| crystal | case | method | remark | kinetic energy carried by the projectile [eV] |
|---|---|---|---|---|
| amorphous SiO2 with 4.1 Si-CH3 per nm² | one impact of a neutral 25 eV Ar atom, incident along the normal, aimed at a point 0.1 Å from the middle of the widest gap between the top atoms, on a line that passes 1.83 Å from O 1.7 Å below the top and 1.53 Å from O 2.5 Å below the top, slab at 0 K, at the moment of the greatest force on the projectile | r²SCAN molecular dynamics | the total energy wasn't well conserved; one trajectory, not a mean; a learned potential made the glass | 7.23 |